## Nb3Si5C8 (space group No. 156), at 4 GPa
r2SCAN meta-GGA results
dilatation ΔV/V: -1.861 %

## Pt5SnSb (space group No. 123), at 12 GPa
r2SCAN meta-GGA results
dilatation ΔV/V: -5.160 %

## Ge2Sn3ZnO6 (space group No. 99), at 1 GPa
r2SCAN+rVV10 results
dilatation ΔV/V: -2.881 %

## Al4N2AsSb (space group No. 156), at 10 GPa
DFT (PBEsol) results
dilatation ΔV/V: -8.799 %

## VTaNbN3 (space group No. 156), at 12 GPa
r2SCAN meta-GGA results
dilatation ΔV/V: -3.384 %

## TaW4Cr4 (space group No. 139), at 3 GPa
r2SCAN meta-GGA results
dilatation ΔV/V: -1.034 %

## Cs2BaSrTe2F2 (space group No. 99), at 3 GPa
HSE06 hybrid DFT results
dilatation ΔV/V: -9.357 %

## Mo3VS8 (space group No. 187), at 4.5 GPa
rev-vdW-DF2 results
dilatation ΔV/V: -7.119 %

## RhAgNiAl5 (space group P3m1), at 2 GPa
r2SCAN meta-GGA results
dilatation ΔV/V: -1.476 %

## V4IrNi3 (space group No. 166), at 4.5 GPa
DFT (PBEsol) results
dilatation ΔV/V: -1.852 %

## In4NPBi2 (space group No. 156), at 4 GPa
DFT (PBEsol) results
dilatation ΔV/V: -9.299 %

## In2Ga2PSb3 (space group No. 156), at 6 GPa
r2SCAN meta-GGA results
dilatation ΔV/V: -9.172 %

## C28H24N2O4S4 (space group No. 2), at 1 GPa
r2SCAN+D3(BJ) results
remark: doubtful: two programs disagree under rVV10
dilatation ΔV/V: -6.040 %

## CsCrTe2 (space group No. 160), at 1 GPa
DFT (PBEsol) results
dilatation ΔV/V: -2.554 %

## carbon disulfide (CS2) (space group No. 136), at 1.5 GPa
r2SCAN+rVV10 results
dilatation ΔV/V: -13.81 %

## ScInS2 (space group No. 160), at 1 GPa
HSE06 hybrid DFT results
dilatation ΔV/V: -1.912 %

## C8H32N4O16P4 (space group No. 82), at 2 GPa
r2SCAN+D3(BJ) results
dilatation ΔV/V: -8.267 %

## FeCl2F6 (space group R-3), at 6 GPa
r2SCAN+D3(BJ) results
dilatation ΔV/V: -15.23 %

## Be2Zn3S5 (space group No. 160), at 2.5 GPa
r2SCAN meta-GGA results
dilatation ΔV/V: -2.734 %

## LuNiPb (space group No. 186), at 2 GPa
r2SCAN meta-GGA results
dilatation ΔV/V: -2.284 %

## Mn4GaC2As (space group P-6m2), at 1.5 GPa
r2SCAN meta-GGA results
dilatation ΔV/V: -1.105 %

## TaCrW2C3 (space group No. 160), at 12 GPa
r2SCAN meta-GGA results
dilatation ΔV/V: -3.385 %

## Sn3SeTe2 (space group No. 139), at 4 GPa
r2SCAN meta-GGA results
dilatation ΔV/V: -7.030 %

## Ba2AuAg3Ge4 (space group No. 115), at 3 GPa
r2SCAN meta-GGA results
dilatation ΔV/V: -4.013 %

## Li2AgF3 (space group No. 164), at 6 GPa
HSE06 hybrid DFT results
dilatation ΔV/V: -7.044 %

## Ba2SrHf3O9 (space group P4/mmm), at 1.5 GPa
r2SCAN meta-GGA results
dilatation ΔV/V: -0.828 %

## PtNi2Ga (space group I-4m2), at 7.5 GPa
r2SCAN meta-GGA results
dilatation ΔV/V: -3.180 %

## FeGaAl (space group No. 107), at 6 GPa
HSE06 hybrid DFT results
dilatation ΔV/V: -3.336 %

## RbGeO (space group No. 139), at 2 GPa
r2SCAN meta-GGA results
dilatation ΔV/V: -8.243 %

## IrCo5Ni4 (space group No. 156), at 2.5 GPa
DFT (PBEsol) results
dilatation ΔV/V: -0.985 %

## In3Ga4Sb3As4 (space group No. 160), at 6 GPa
r2SCAN meta-GGA results
dilatation ΔV/V: -8.400 %

## Y3C (space group R-3m), at 1 GPa
r2SCAN meta-GGA results
dilatation ΔV/V: -1.748 %